* orthorhombic TiMo3CN (010) surface (space group #44), 6.4-Å-thick slab: PBE near-Fermi-level density of states (DOS, window half-width ≈ 0.2 eV) 0.646 states/eV per atom
* wilkmanite (trinickel tetraselenide) (space group #12): PBEsol near-Fermi-level density of states (DOS, window half-width ≈ 0.4 eV) 0.600 states/eV per atom
* monoclinic Li2AgBr3 (010) surface (space group #12), 18.0-Å-thick slab: PBE E_vac − E_VBM 5.8 eV
* WSSe (space group P3m1), sheet, 4 layers: r2SCAN+D3(BJ) (remark: doubtful) E_vac − E_VBM 3.5 eV